Calculated properties

Crystal & Symmetry & Functional & Magnetization M [μ_B/atom] \\
\hline
gallium tantalate & Pnc2 & r2SCAN & 0.0 \\